When gaseous SiI3N(CH3)2 is calculated with ωB97X-D3(BJ), the molecular dipole moment is 2.27 D.

We ran rev-vdW-DF2 on PCH<sub>3</sub> on Al/Cu-terminated θ-CuAl<sub>2</sub>(101) (remark: this method missed its lab check) and found that its formation energy relative to CH<sub>4</sub>(g), PH<sub>3</sub>(g) and H<sub>2</sub>(g) is -0.38 eV.

We ran PBEsol on r2SCAN geometries on vacancy-mediated Cd diffusion in Ni-Al compound Ni<sub>2</sub>Al<sub>3</sub> (#164) (from Cd_Ni plus V_Ni, ground-state pair has Cd moved to the Al sublattice, rich-limit chemical potentials from the elements or vanishing vacancy formation energy, competing compounds neglected) (remark: the same calculation in r2SCAN missed its lab check; an upper bound; diffusion in real samples may be far faster) and found that its diffusion activation energy at the equilibrium vacancy concentration under Ni-rich conditions is 4.28 eV and its diffusion activation energy at the equilibrium vacancy concentration under Al-rich conditions is 2.72 eV.

When the reaction La-O + CH3OH → La-OCH3 + H-O of one molecule with one La-O bond in La<sub>2</sub>Si<sub>2</sub>O<sub>7</sub> glass (at one 2.74 Å bond picked as typical, with the attacked La bonded to 7 O, and the leaving O to 4 La at angles of 94°, 105° and 133° to the bond, with the molecule beside it, before it reacts) is calculated with r2SCAN+rVV10 (remark: a learned potential made the glass; other bonds change too), the q<sub>Bader</sub>(attacked La) is 2.24 e, the QTAIM charge of the leaving O atom is -1.32 e, the net atomic charge of the molecule's O from Bader analysis is -1.25 e and the Bader charge on the transferred H atom is 0.62 e.